The (010) facet of CsPdTe (C2/m, No. 12) (film thickness 9.1 Å) was studied in HSE06 hybrid DFT, where its VBM depth below vacuum equals 4.5 eV.
Cu4TiTe4 (I-42m) was studied in PET-OMat-S (machine-learned potential), where its C44 equals 28.35 GPa, its Voigt-Reuss-Hill Poisson ratio ν_VRH equals 0.298, its longitudinal sound speed in the polycrystalline material equals 3.693 km/s, its transverse elastic wave velocity in the polycrystal equals 1.982 km/s and its ΘD (elastic) equals 227.9 K.
Within DFT-LDA, lead at the antimony position (Pb(Sb)) in TiPd5Sb (P4/mmm, No. 123) (1/4 substitution) (remark: doubtful: it includes the strain energy of another functional's geometry) is found to have a substitution energy E_sub of 0.4 eV.
Within vdW-DF-cx, a neutral vacancy on the phosphorus sublattice (V(P)) in RbNaCuP (P2_1/m, No. 11) (supercell size: 32 atoms) (remark: doubtful: the moment doesn't fit the electron count, so bands are partly filled on this k-mesh) is found to have a M_tot per cell of 0.866 μB and a largest local spin magnetic moment μ_spin of 0.096 μB.
Within DFT (PBEsol), Hf3ScZn2Al6 (R3m, No. 160) is found to have an atomic volume of 17 Å3/atom.
A thin (0001)-oriented layer of Cu2Sn3 (~13 Å thick, outermost Sn replaced by In) was studied in DFT (PBEsol) (remark: doubtful), where its density of states within about 0.2 eV of the Fermi energy equals 0.428 states/eV per atom.
Within HSE12+SOC, the (110) facet of InGaAsSb (P222_1, No. 17) (film thickness 17.3 Å) is found to have an electron affinity of 4.0 eV.
Within r2SCAN meta-GGA, the (110) facet of MoCr (Pm-3m, No. 221) (film thickness 10.5 Å) is found to have a surface formation energy of 3.2 J/m².
Within OFR2, UNi4In (F-43m) is found to have a density of states within about 0.4 eV of the Fermi energy of 1.387 states/eV per atom.
Within DFT (PBEsol), the (11-20) facet of LaNiSb (P6_3/mmc, No. 194) (film thickness 10.9 Å) is found to have a surface formation energy of 1.2 J/m².
The (10-10) facet of NbNi2 (P6_3/mmc, No. 194) (film thickness 4.1 Å) was studied in BEEF-vdW, where its density of states within about 0.2 eV of the Fermi energy equals 1.514 states/eV per atom.
Sc5PtIn4 (P4/mmm, No. 123) was studied in r2SCAN+SOC, where its theoretical energy gap equals 0.0 eV.
Within SCAN, antimony at the silicon position (Sb(Si)) in Mg2SiO4 (dimagnesium silicate) (Cmc2_1, No. 36) (1/6 substitution) is found to have a M_tot per cell of 1 μB and a largest local spin magnetic moment μ_spin of 0.245 μB.
Within HSE06 hybrid DFT, the (010) facet of Co2Ag3Al3 (Cm, No. 8) (film thickness 4.3 Å) (remark: doubtful) is found to have an electron work function of 4.1 eV.
A freestanding sheet of BiSbTe3 (R3m, No. 160) (2-layer) was studied in HSE06 hybrid DFT, where its theoretical direct band gap equals 0.850 eV.
Within HISS+SOC, vanadium at the silicon position in C54 titanium disilicide (Fddd, No. 70) (1/24 substitution) is found to have a density of states within about 0.4 eV of the Fermi energy of 0.318 states/eV per atom.
Within AM05, tellurium at the bromine position (Te(Br)) in Ca4N2BrI (R-3m, No. 166) (1/4 substitution) (remark: doubtful: the moment doesn't fit the electron count, so bands are partly filled on this k-mesh) is found to have a theoretical largest energy gap near the Fermi level of 2.138 eV and a theoretical HOMO-LUMO gap of 0.000 eV.
In substituting for Al (site 3 of 3) in Sc2GaAl3N6 (P4mm) (1 in 12) was studied in HSE06 hybrid DFT, where its substitution energy E_sub equals 3.5 eV.
A neutral vacancy on the oxygen sublattice (V(O)) (4-fold site) in CaWO4 (calcium wolframate) (P2/c, No. 13) (pure-element reservoirs, 24-atom supercell) was studied in DFT (PBEsol), where its energy of formation equals 5.3 eV.
The (010) facet of CoTi2S4 (C2/m, No. 12) (film thickness 5.0 Å) was studied in PBEsol+DMFT, where its largest persistent d-electron local moment in the paramagnet equals 1.404 μB and its maximum short-time (τ = 0) d-shell moment equals 1.769 μB.
Within r2SCAN meta-GGA, gold at the copper position (Au(Cu)) in L12 PdCu3 (Pm-3m, No. 221) (Au doping level: 3.7%) is found to have a density of states within about 0.4 eV of the Fermi energy of 0.339 states/eV per atom.
Fe5Rh3 (Im-3m, No. 229) was studied in DFT (PBEsol), where its heat of formation equals 0.0 eV per atom.
LiAgC2 (P-6m2, No. 187) was studied in DFT-LDA, where its theoretical direct band gap equals 2.094 eV.
Within r2SCAN meta-GGA, the (11-20) surface of V2O3 (R-3) (9.5 Å film) is found to have a density of states within about 0.2 eV of the Fermi energy of 0.259 states/eV per atom, a spin polarization near EF of 100 % and a largest local spin magnetic moment μ_spin of 1.824 μB.
Cd4TeS2Se (Cm) was studied in r2SCANh (remark: doubtful: it includes the strain energy of another functional's geometry), where its Cd4S3Se–Cd4Te3Se mixing energy (Cm endmembers as reference) equals 22.44 meV per atom.
As substituting for Se (2-fold site) in Na2ZnGe2Se6 (Fmmm) (1 in 24) was studied in r2SCAN meta-GGA, where its substitution energy E_sub equals 1.6 eV.
Tellurium at the selenium position (Te(Se)) (site 1 of 3) in ordered Cd0.25Hg0.75Se (Pmn2_1, No. 31) (1/16 substitution) was studied in MACE-MPA-0 (machine-learned potential), where its substitution energy E_sub equals 0.2 eV.
Within r2SCAN+rVV10, bromine at the sulfur position (Br(S)) (site 3 of 3) in La3TiAlS7 (P6_3, No. 173) (1/14 substitution) is found to have a density of states within about 0.4 eV of the Fermi energy of 0.100 states/eV per atom, a M_tot per cell of 5 μB and a largest local spin magnetic moment μ_spin of 1.511 μB.
Within HSE06 hybrid DFT, ordered Sb2Se0.5Te2.5 (Imm2, No. 44) (remark: doubtful: it includes the strain energy of another functional's geometry) is found to have a heat of formation of 0.1 eV per atom.
The (11-20) facet of PtPd2Ge4 (R-3m, No. 166) (film thickness 5.9 Å) was studied in DFT (PBEsol), where its surface formation energy equals 1.1 J/m².
Within DFT (PBEsol), ordered MgSe0.5S0.5 (P-4m2, No. 115) is found to have an atomic volume of 24 Å3/atom.
Within r2SCAN meta-GGA, indium at the silicon position (In(Si)) (next to 3 Co and 1 Ni) in TaCoNiSi3 (R3m, No. 160) (1/12 substitution) is found to have a substitution energy E_sub of 2.3 eV.